DFT results

| Crystal | Space group | Case | Functional | Remark | Bulk modulus [GPa] |
|---|---|---|---|---|---|
| tetragonal AuTa4 | I4/m | - | SevenNet-0 (machine-learned potential) | doubtful: it relaxed to a cell whose proportions differ from the given one's by over 8% | 173 |
| tetragonal GaZn2AuCa | I4mm | lattice fixed to that of SrAuZn2Ga | GGA-PBEsol | - | 54 |